Simulation summary

ωB97M-V//r²SCAN+rVV10 with a CCSD(T) cluster correction run on (2×1) phase of H-covered Si(001), reaction GaCl3(g) + H* → GaCl2* + HCl(g) (exchange with a surface group; the two bonds swap partners) at a surface Ge atom next to Ge, in-plane supercell area 2.36 nm² (remark: not checked against measurements) finished: E_ads before reaction (negative = bound) = -0.68 eV, reaction energy after desorption of the gaseous product, relative to the separated reactants = -0.02 eV, reaction energy from separated reactants to adsorbed products, before desorption = -0.35 eV, energy of desorption of the gaseous product = 0.33 eV
r²SCAN+rVV10 run on amorphous SiO₂ surface bearing 4.1 OH groups per nm², reaction O-H* + SiCl4 → O-SiCl3* + HCl (first ligand exchange), in-plane supercell area 1.45 nm² (remark: not checked against measurements; one patch of a glass that a learned potential made) finished: E_ads before reaction (negative = bound) = -0.60 eV, reaction energy after desorption of the gaseous product, relative to the separated reactants = -0.32 eV, reaction energy at the most stable site found, from separated reactants to separated products = -0.61 eV, reaction energy from separated reactants to adsorbed products, before desorption = -0.69 eV, energy of desorption of the gaseous product = 0.37 eV
rev-vdW-DF2//r²SCAN+rVV10 run on F-Si(100) surface (2×1, 1 F on each dimer atom), etch step (*Si)2(*SiF)SiF + HF(g) → (*Si)2SiF2 + *SiHF (HF breaking the Si-Si dimer bond; biaxially strained by -2%), A_cell = 1.14 nm² (remark: not checked against measurements) finished: adsorption energy E_ads before reaction (negative = exothermic) = -0.34 eV, relative energy of the product (separated reactants = 0) = -1.35 eV
RPBE//r²SCAN+rVV10 run on β-Si3N4(0001) with 6.0 NH2 and 6.0 NH per nm², reaction N-Ti(NMe2)3* + NH3 → N-Ti(NH2)(NMe2)2* + HNMe2 (co-reactant's ligand exchange; following N-H* + Ti(NMe2)4 → N-Ti(NMe2)3* + HNMe2; the grafted Ti is bonded to one NH of the surface), 1.50 nm² cell (remark: not checked against measurements) finished: E_ads before reaction (negative = bound) = 0.23 eV, reaction energy after desorption of the gaseous product, relative to the separated reactants = -0.39 eV, reaction energy from separated reactants to adsorbed products, before desorption = 0.75 eV
HSE06-D3(BJ)//r²SCAN+rVV10 run on Ge(111) capped by a monolayer of Cl, one on each topmost Ge, etch step Cl2(g) → Cl (near the surface, with no covalent bond to it) + Cl (on its neighbour Ge), with the surface's Ge-Ge parted (the first reaction of Cl2 near the Ge-Ge back bond of (*Ge)3GeCl), 1.25 nm² slab cell (remark: not checked against measurements) finished: E_ads before reaction (negative = bound) = -0.18 eV